First-principles data

InSnBi in I41md was studied in r2SCAN+rVV10, where its density equals 8.56 g/cm3, its energy above the lowest-energy combination of other phases equals 70 meV atom⁻¹, its cohesive energy of the solid equals 2.84 eV/atom and its total density of states (TDOS) at EF equals 0.42 per eV per atom.